DFT results

the study of adsorption in HSE06 (starting from r2SCAN's structures) predicts that Y₄CN(0001) (R3̄m) has a HSE06 ΔE_ads(N) of -2.51 eV.

the study of adsorption in HSE06 (starting from r2SCAN's structures) predicts that the (101) facet of titanium nickel germanide (TiNiGe) (Pnma) has a HSE06 ΔE_ads(N) of -2.17 eV, a HSE06 ΔE_ads(O) of -2.55 eV and a HSE06 adsorption energy of N relative to that of O of 0.388 eV.